First-principles data

crystal	system	functional	remark	nuclear quadrupole interaction constant C_Q(¹¹⁵In) [MHz]
InGaZnO4 quenched into the amorphous state at 270 K ps⁻¹	In atom (bonded to 6 O; 3.34 Å from the defect) at an O vacancy (charge 0; the missing O was bonded to 1 In and 2 Ga; nearest metals Ga at 1.4 Å, Ga at 1.5 Å, In at 2.3 Å, In at 3.3 Å and In at 3.7 Å)	LAK on r²SCAN geometries	such values missed their lab check, which had only other elements; a learned potential made the glass; includes a lasting rearrangement of the glass	211